Computed values

| crystal | space group | theory | result |
|---|---|---|---|
| Na2HgTe | #225 | QSGW with the vertex | bandgap Eg (QSGW + vertex) 1.74 eV; smallest direct gap in vertex-corrected quasiparticle self-consistent GW 1.74 eV |
| NaCrV4O12 | #15 | r²SCAN+U | bulk modulus K 97 GPa |
| Zr2MoCN2 | #139 | DFT (r2SCAN) | elastic shear modulus 156 GPa; Young modulus 393 GPa |
| K4Ag2Se | I-42d | hybrid DFT (HSE06) | calculated electronic band gap 1.54 eV |